DFT results

N2 adsorbed on 4H-SiC(0001), with one OH on each top Si atom, coverage 1.02 per nm², intact by RPBE-D3//r2SCAN+rVV10 (remark: not checked against measurements; an idealized termination) → adsorption energy, negative when adsorption is favourable -0.11 eV
magnesium oxide, Ni_Mg, neutral defect with 2 unpaired electrons by DFT-r2SCAN → Ni off-site displacement Δr 0.00 angstrom